Task: estimate the r2SCAN+rVV10 result for a free-standing (112) slab of tetragonal (P42/nmc) ZrO₂ with 8 cation layers (Miller indices referred to a 3.6 × 3.6 × 5.2 Å cell, 3 HCl adsorbed per 37 Å² surface cell on each side) (remark: not checked against measurements; it may have no barrier to the lower form; only metastable).
Answer: surface stress f along the 5.08 Å cell axis (f > 0 for tension) -2.27 N/m, surface stress perpendicular to the 5.08 Å cell edge (tensile positive) -0.25 N/m and absolute shear surface stress along the 5.08 Å lattice vector 0.38 N/m